crystal  space group  case  theory  remark  ⁹³Nb isotropic hyperfine coupling constant [MHz]
monoclinic ZrO2  P21/c  Ge on Zr's site next to Nb on Zr's site, charge -2, spin 1/2, about C1 symmetry, nucleus: Nb with 7 O at 2.00 to 2.28 Å, part of the defect and with the most spin  PBEsol on HSE06 geometries  transition-metal guests' couplings missed their lab check; much of the isotropic part may be the PAW potential's error; the PAW potential put a test molecule's isotropic part far off; the orbital term is left out, and may be large  -135